Computed values

amorphous-phase Y$_2$Si$_2$O$_7$, reaction Y-O + H2O → Y-OH + H-O of one molecule with one Y-O bond, at one 2.32 Å bond picked for a low transition state, with the attacked Y bonded to 8 O, and the leaving O to 1 Si and 2 Y at angles of 100° and 163° to the bond, at the transition state by r2SCAN+rVV10 (remark: a learned potential made the glass; other bonds change too; the attacked bond doesn't fully break) => attacked-Y Bader charge 2.32 e, Bader charge on the leaving O atom -1.53 e, partial charge (Bader) on the molecule's O -1.37 e, Bader charge q(H) of the transferred atom 0.64 e